Calculated properties

Calculations on an O vacancy near the interface of Al2O3 on In0.5Ga0.5As(110) (0.3 Å into the amorphous Al2O3 from interface 1, the upper (110) face of In0.5Ga0.5As against Al2O3, at a site bonded to 2 Al + 1 Ga) with hybrid DFT (HSE06) (remark: one site in one model; one charge is only metastable; includes a wider rearrangement of the stack; the carrier is trapped on other atoms nearby; not converged with the cell's size; this method missed its lab check) yield a transition level above valence band of In0.5Ga0.5As (+1/0) of -0.07 eV, a transition level below conduction band of In0.5Ga0.5As (+1/0) of 0.59 eV, a transition level above valence band of amorphous Al2O3 (+1/0) of 4.02 eV and a transition level below conduction band of amorphous Al2O3 (+1/0) of 1.42 eV. Calculations on a parallel bilayer of CdI2-type ZnBr2 on SnSe2 in AbC AbC stacking (site order bottom to top, uppercase = anion, coherently strained layers) with optB86b-vdW (remark: not checked against measurements) yield an electrostatic potential step (vacuum above minus below) of 112.6 mV, an interlayer shear mode of rigid layers of 14.7 cm-1 and an interlayer breathing mode of rigid layers of 27.4 cm-1. Calculations on vacancy-assisted Pd migration in Nb4N3 (I4/mmm) (substituting for Nb, as a complex with a vacant Nb site) with DFT (r2SCAN) (remark: this method missed its lab check) yield an activation energy of diffusion at a fixed vacancy concentration of 3.25 eV. Calculations on the aqueous [Cu(C6H5O3)(H2O)4]⁺ ion (octahedral, doublet, ligand bound by 1 carbonyl O and 1 phenolic O; ligand, in any protonation state: maltolate) with B3LYP-D4/C-PCM with no outer waters yield a O-H bond length of the most positive H of 0.972 Å, a zero-point energy of 519.6 kJ/mol and a coordination number of Cu of 6. Calculations on an O atom (bonded to 1 In and 2 Ga; 3.58 Å from the defect) at interstitial H (charge +1; as a hydroxyl; nearest metals Ga at 2.4 Å, Ga at 2.7 Å, Ga at 2.7 Å, Ga at 3.4 Å and In at 3.5 Å) in a-InGaZnO (In:Ga:Zn = 2:3:1) with LAK on r2SCAN geometries (remark: such values missed their lab check; a learned potential made the glass) yield a quadrupole coupling C_Q of ¹⁷O of 4.80 MHz. With DFT-PBEsol, we obtain for polar orthorhombic (Pca21) ZrO2 with N on 1.56% of the anion sites and Cl on 1.56% of the anion sites (stress-free, Zr32O62NCl cell, uniform polarization reversal through the tetragonal structure) (remark: the same calculation in r2SCAN+rVV10 missed its lab check; real films switch at far lower fields) an intrinsic coercive field from the path's steepest slope (forward) of 11.3 MV/cm and an intrinsic coercive field from the path's steepest slope (backward) of 10.7 MV/cm. Calculations on a surface Ti atom (bonded to 5 O, and to N of the adsorbate; 0.7 Å below the adsorbate-free surface's top heavy atom) beside intact adsorbed N2H4 on clean anatase TiO2(101) (0.86 nm⁻² coverage) with HSE06 ΔSCF on r2SCAN+rVV10 geometries (remark: less sure, as electrons probably drifted into a level that the hole pulls down; less sure for a transition metal in a compound) yield a core-level Ti 2p3/2 binding-energy shift (relative to the substrate's own line) of -0.17 eV. Calculations on the Ir_Mo defect in molybdenum disilicide (I4/mmm) with RPBE on r2SCAN geometries (remark: not checked against measurements; may not be converged with the cell's size) yield a solution energy (against bulk Ir and bulk Mo) of 1.19 eV. With HSE06 on r2SCAN geometries, we obtain for a Ga atom (bonded to 4 O; 3.77 Å from the defect) at an O vacancy holding one H (charge -1; as H on metal; the missing O was bonded to 2 In and 2 Ga; nearest metals Ga at 1.8 Å, In at 2.3 Å, In at 2.6 Å, Ga at 3.4 Å and Ga at 3.5 Å) in a-In-Ga-O (cation ratio In:Ga = 3:1) (remark: such values missed their lab check; a learned potential made the glass; the structure isn't a minimum in HSE06; it may ionize in a larger cell; metals trap two of the electrons, and in HSE06 such forms are almost never as stable as charge +1; includes a lasting rearrangement of the glass) a quadrupole coupling C_Q of ⁷¹Ga of -11.2 MHz. Calculations on N2H4 adsorbed on Mo(321) precovered with 1.2 PhEt per nm² (1.67 nm² cell, PhEt: ethylbenzene) with r2SCAN+rVV10//rev-vdW-DF2 (remark: the same calculation in rev-vdW-DF2 missed its lab check on clean surfaces) yield an adsorption energy (negative if bound) of -1.83 eV. Calculations on titanium replacing gold at the 60-degree (1/2)⟨110⟩ dislocation in gold (Fm-3m) (1/2⟨110⟩(111) slip system, dislocation line along ⟨110⟩, one defect every 8.7 Å along the dislocation) with DFT-PBEsol yield a distance from Ti to its nearest atom (at the core) of 2.72 Å, a Löwdin charge of Ti (at the core) of 0.17 e, a distance of its best site from the core's centre of 5.8 Å and an excess Voronoi volume of its best site in the clean core of -1.2 %. With r2SCAN-D4//ωB97X-D3(BJ), we obtain for the gas-phase dissociative ionization e⁻ + Mo(vtms)(CO)5 → Mo(CO)5 + SiMe3(vinyl)⁺ + 2 e⁻ (vtms: vinyltrimethylsilane) (remark: not checked against measurements) a thermochemical threshold energy at 0 K of 10.01 eV. Calculations on an O atom (of a hydroxyl; neighbours Zn at 2.05 Å (which has 5 O), In at 2.16 Å (6 O), In at 2.63 Å (6 O); H at 0.975 Å; 0.97 Å from the defect) at interstitial H (charge +1; as a hydroxyl; nearest metals Zn at 2.4 Å, Ga at 2.5 Å, In at 2.6 Å, In at 2.9 Å and Ga at 3.0 Å) in amorphous In-Ga-Zn oxide (In:Ga:Zn = 3:2:1) with r2SCAN with half a core hole (remark: such values missed their lab check; a learned potential made the glass) yield a shift of the onset of the O K-edge absorption (relative to the same atom without the defect) of 1.81 eV and a shift of the centroid of the O K-edge absorption (relative to the same atom without the defect) of 1.38 eV. With PBEsol on HSE06 geometries, we obtain for a nearest-neighbor V_O–F_O pair in zircon (ZrSiO4) (charge -2, spin 1/2, about Cs symmetry, nucleus: F with 2 Zr at 2.08 to 2.26 Å, part of the defect, 4.32 Å from the atom with the most spin) (remark: in a test radical the isotropic part was over 25% off the all-electron value) an isotropic ¹⁹F hyperfine coupling a of -24.7 MHz and an axial ¹⁹F hyperfine coupling b (A∥ = a + 2b) of -2.51 MHz. With DD-r2SCAN, we obtain for a nearest-neighbor In_Hf–F_O pair in monoclinic hafnium oxide (O sublattice position coordinated by 3 Hf atoms, mean separation 2.08 Å, total spin magnetization 1 μB (charge state -1), 0 μB (charge state -2)) (remark: one charge is never the lowest (negative U); it has rearranged away from the named sites) a transition level above valence band (-1/-2) of 5.14 eV and a transition level below conduction band (-1/-2) of 1.44 eV. Calculations on one adsorbed Mn atom on a (100)-oriented Cu substrate compressed by 3% along both in-plane directions with DFT-PBEsol (remark: not checked against measurements) yield a hopping diffusion barrier in the easiest direction of 0.455 eV. Calculations on the B_i defect in tantalum nitride (P-62m) (another low-energy site, B kicks out an N and takes its site, B next to 1 N, host N displaced off lattice sites, 0.29 Å from the nearest ideal N site) with RPBE on rescaled r2SCAN geometries (remark: not checked against measurements) yield a relative energy (above r2SCAN's most stable site, which has B next to 1 N, host N displaced off the lattice sites; without zero-point energy) of 0.06 eV. Calculations on the reaction CH3NHCH2* → CH3NHCH* + H* on Co/Si-terminated CoSi2(110) with rev-vdW-DF2 (remark: not checked against measurements) yield a reaction energy (each species adsorbed separately) of 0.35 eV. With ωB97M-V/C-PCM//B3LYP-D4, we obtain for the wet-etch step in which aqueous HF2⁻ breaks the In-O bond of the In2O3 cluster model InCl2(H2O)-OIn(OH)2(H2O) (3 additional explicit water molecules, 1 M etchant, pathway in which the metal first binds the incoming group) (remark: this method missed its lab check; includes the metal's uptake of water; the metal may hold too few waters; forms with a further bridge, which can be much lower, were left out) a Gibbs energy of the reactant complex relative to the separated reactants (25 °C) of -85.1 kJ/mol, a Gibbs energy of the first transition state relative to the separated reactants (In-F forms, 25 °C) of -80.1 kJ/mol, a Gibbs energy of the first intermediate relative to the separated reactants (with the bond whole and a new group other than water on the metal, 25 °C) of -110.3 kJ/mol, a Gibbs energy of the second transition state relative to the separated reactants (In-F forms, 25 °C) of -83.4 kJ/mol, a Gibbs energy of the second intermediate relative to the separated reactants (with the bond whole and a new group other than water on the metal, 25 °C) of -125.3 kJ/mol and a Gibbs energy of the third transition state relative to the separated reactants (2 H transfers, 25 °C) of -83.1 kJ/mol. Calculations on a self-supporting film (orientation (001), thickness 1.05 nm) of dinickel silicide (Pnma) (slab of 18 atomic planes cleaved to leave Ni 0.64 Å above the underlying Si plane on each face, conduction along [100] at 300 K) with PBEsol on rescaled r2SCAN geometries (remark: not checked against measurements) yield a ballistic conductance per width of 5.84 G₀/nm, a ballistic conductance per cross-sectional area of 0.431 ×10¹⁵ S/m², a ratio to the bulk's ballistic conductance per area of 0.628 and a ratio to the bulk's conductivity (at the same constant relaxation time) of 0.469. Calculations on 4H-SiC (P63mc) with V on 2.78% of the C sites (1.3×10²¹ cm⁻³) (periodic array of neutral dopants, site beside 4 Si (hexagonal), at the undoped r2SCAN lattice, site symmetry m, no spin-orbit coupling) with LAK on r2SCAN geometries (remark: not checked against measurements; another form is close in energy, and other methods may prefer it; other states lie between the host-like edges) yield a calculated change in the band gap on doping (between the host-like band edges) of 0.019 eV. With harmonic transition-state theory on RPBE//rev-vdW-DF2, we obtain for CH3Br* → CH3* + Br* on the Sc/Si-terminated ScSi(010) surface (lattice constants c < a < b) a log10 of the backward rate constant in s⁻¹ (300 °C, per site at unit coverages) of -9.8 and a log10 of the reaction probability per collision from the gas (300 °C) of -0.7. With r2SCAN+rVV10, we obtain for SnS2 (P-3m1) (1T polytype, in shear on (0001) along [1-100], other stresses relaxed) (remark: the indices depend on the axes' setting, which may be turned 180° about c from the usual one) a strain normal to the plane (at 1.4% shear strain) of 0.0 %, a strain normal to the plane (at 3.5% shear strain) of 0.2 %, a strain normal to the plane (at 5.2% shear strain) of 0.5 %, a strain normal to the plane (at 6.1% shear strain) of 0.7 %, a strain normal to the plane (at 7% shear strain) of 0.8 % and a strain normal to the plane (at 8% shear strain) of 1.0 %. Calculations on a metal-ferroelectric-metal stack of (111)-oriented Pca2_1 Hf0.5Zr0.5O2 and Rh(111) electrodes at zero bias (6 cation planes thick, ordered alloy, fcc Rh strained to fit the film, abrupt single-domain model, polarization counted from cubic fluorite, with 1/2 O removed and 1/2 F added for each outermost cation at its top interface, polarized away from the top interface, planes counted from the interface that the polarization points away from) with r2SCAN+rVV10 (remark: not checked against measurements) yield a density of states at the Fermi level in cation plane 1 of 0.052 per eV per cation, a density of states at the Fermi level in cation plane 2 of 0.0025 per eV per cation, a density of states at the Fermi level in cation plane 3 of 0.00014 per eV per cation, a density of states at the Fermi level in cation plane 4 of 0.00019 per eV per cation, a density of states at the Fermi level in cation plane 5 of 0.0037 per eV per cation and a density of states at the Fermi level in cation plane 6 of 0.070 per eV per cation.